First-principles data

trigonal silicon diselenide (space group P3̄m1, #164) by SevenNet-0 (machine-learned potential) (remark: doubtful: it includes the strain energy of another functional's geometry) → energy relative to the P21/c structure 102.7 meV/atom